DFT results

HSE06-D3(BJ)//r2SCAN+rVV10 gives the etch step (*Ge)SiH2Cl + HF(g) → *GeH + SiH2ClF(g) (HF breaking the last Si-Ge back bond) on Ge(111), with one H on each top Ge atom (1.25 nm² cell) (remark: its k-points omit Γ, so the gap may be too wide) a lowest unoccupied level of the slab (after the step, with any gaseous product gone, relative to vacuum) of -3.05 eV.